DFT results

* Pca2₁ HfO2 with Si on 3.12% and Ce on 3.12% of the cation sites, cell and ions relaxed to zero stress, single Hf30SiCeO64 SQS cell: LDA (remark: not checked against measurements) average high-frequency dielectric constant ε∞ 5.21
* P21/c monoclinic phase of Hf0.5Zr0.5O2 with Y dopants on 12.5% of cation sites and Mo co-dopants on 6.25%, cell and ions relaxed to zero stress, single Hf13Zr13Y4Mo2O64 SQS cell: r²SCAN (remark: not checked against measurements) average high-frequency dielectric constant ε∞ 4.84
* tetragonal (P42/nmc) ZrO2 with Nd on 6.25% of the cation sites and compensating vacancies on 1.56% of the O sites, clamped to the polar phase's (001) plane at 0% biaxial strain, in its own lowest orientation, one quasi-random Zr30Nd2O63 cell: LDA (remark: not checked against measurements) average high-frequency dielectric constant ε∞ 5.47
* Pca2₁ ZrO2 with Y on 6.25% and V on 6.25% of the cation sites, cell and ions relaxed to zero stress, single Zr28Y2V2O64 SQS cell: r²SCAN (remark: not checked against measurements; the polar phase is strongly distorted) average high-frequency dielectric constant ε∞ 5.10
* tetragonal (P42/nmc) HfO2:Lu with Lu at a cation-site fraction of 6.25% and compensating V_O at an O-site fraction of 1.56%, lattice-matched to the polar phase's (111) plane under 0% biaxial strain, own minimum-energy orientation, cation disorder from a single Hf30Lu2O63 SQS: r2SCAN+rVV10 (remark: not checked against measurements; the tetragonal cell is distorted, and is tetragonal only on average) average high-frequency dielectric constant ε∞ 4.69
* P21/c monoclinic phase of ZrO2 with Ca dopants on 6.25% of cation sites and Ta co-dopants on 12.5%, cell and ions relaxed to zero stress, single Zr26Ta4Ca2O64 SQS cell: r2SCAN+rVV10 (remark: not checked against measurements) average high-frequency dielectric constant ε∞ 4.90
* monoclinic (P21/c) Hf0.5Zr0.5O2 with La on 6.25% of cation sites and Cl on 3.12% of anion sites, cell and ions relaxed to zero stress, single Hf15Zr15La2O62Cl2 SQS cell: LDA (remark: not checked against measurements) average high-frequency dielectric constant ε∞ 5.22
* tetragonal (P42/nmc) Hf0.5Zr0.5O2 with La on 12.5% of the cation sites and F on 6.25% of the anion sites, stress-free, one quasi-random Hf14Zr14La4O60F4 cell: r²SCAN (remark: not checked against measurements; the tetragonal cell is distorted, and is tetragonal only on average) average high-frequency dielectric constant ε∞ 4.67
* tetragonal (P42/nmc) Hf0.25Zr0.75O2 with Ba on 3.12% of the cation sites and compensating vacancies on 1.56% of the O sites, stress-free, one quasi-random Zr24Hf7BaO63 cell: GGA-PBEsol (remark: not checked against measurements; the tetragonal cell is distorted, and is tetragonal only on average) average high-frequency dielectric constant ε∞ 5.44
* tetragonal (P42/nmc) ZrO2 with Sr on 6.25% of the cation sites and Nb on 12.5% of the cation sites, stress-free, one quasi-random Zr26Nb4Sr2O64 cell: r²SCAN (remark: not checked against measurements; the tetragonal cell is distorted, and is tetragonal only on average) average high-frequency dielectric constant ε∞ 5.02
* tetragonal P42/nmc phase of HfO2 with selenium on 3.12% of the anion sites, supercell of Hf32O62Se2, σij = 0 for all components: r2SCAN+rVV10 (remark: not checked against measurements; the tetragonal cell is distorted, and is tetragonal only on average) average high-frequency dielectric constant ε∞ 4.93
* monoclinic (P21/c) ZrO2 with La on 9.38% of the cation sites and V on 9.38% of the cation sites, stress-free, one quasi-random Zr26La3V3O64 cell: r²SCAN (remark: not checked against measurements) average high-frequency dielectric constant ε∞ 5.05
* monoclinic (P21/c) HfO2 with La on 3.12% of the cation sites and H on 1.56% of the anion sites, stress-free, one quasi-random Hf31LaO63H cell: r²SCAN (remark: not checked against measurements) average high-frequency dielectric constant ε∞ 4.56
* tetragonal (P42/nmc) Hf0.5Zr0.5O2 with La on 3.12% of the cation sites and H on 1.56% of the anion sites, stress-free, one quasi-random Zr16Hf15LaO63H cell: r2SCAN+rVV10 (remark: not checked against measurements) average high-frequency dielectric constant ε∞ 4.93
* tetragonal (P42/nmc) HfO2:Mg with Mg at a cation-site fraction of 6.25% and compensating V_O at an O-site fraction of 3.12%, lattice-matched to the polar phase's (111) plane under -2% biaxial strain, own minimum-energy orientation, cation disorder from a single Hf30Mg2O62 SQS: LDA (remark: not checked against measurements; the tetragonal cell is distorted, and is tetragonal only on average) average high-frequency dielectric constant ε∞ 4.94
* tetragonal Hf0.5Zr0.5O2:Sr,W (P42/nmc, 6.25% Sr and 6.25% W relative to all cations), cell and ions relaxed to zero stress, single Hf14Zr14Sr2W2O64 SQS cell: GGA-PBEsol (remark: not checked against measurements; the tetragonal cell is distorted, and is tetragonal only on average) average high-frequency dielectric constant ε∞ 5.35